At the r²SCAN level, monoclinic Ho4CoNi3 (Pm) shows a D_calc of 9.50 g/cm3, a decomposition energy (negative if stable) of 31 meV per atom and a density of states at the Fermi level of 0.66 per eV per atom. At the r²SCAN level, ZrCr2H4 (I41/a) shows a magnetic moment of 0.00 μ_B/atom.